DFT results

r²SCAN with semicore states predicts that an In atom (bonded to 5 O at 2.08 to 2.17 Å) in underdense amorphous InGaZnO4 of density 5.53 g/cm³ (quenched structure 1, no defects) (remark: such values missed their lab check, which had only other elements; a learned potential made the glass) has a ¹¹⁵In nuclear quadrupole coupling constant (C_Q) of -198 MHz.